Simulation summary

HISS run on oxygen-vacancy–sulfur complex near the interface of o-Hf0.5Zr0.5O2(100) grown on a-SiO2, 0.3 Å from interface 1, on the orthorhombic Hf0.5Zr0.5O2 side (remark: one site in one model; the passivant doesn't stay bonded at the defect; the defect moves or rebonds away from this site; includes a wider rearrangement of the stack; its depth differs with its charge; the same calculation in HSE06 missed its lab check) finished: position of the +5/+4 level above the valence-band top of orthorhombic Hf0.5Zr0.5O2 = 2.32 eV
r2SCAN run on interstitial H near the interface of orthorhombic Hf0.5Zr0.5O2(100) on amorphous Al2O3, 2.1 Å into the amorphous Al2O3 from interface 2, bonded to 1 O at charge +1, bonded to 1 Al at charge -1 (remark: one site in one model; the same calculation in HSE06 missed its lab check) finished: position of the +1/-1 level above the valence-band top of orthorhombic Hf0.5Zr0.5O2 = 3.12 eV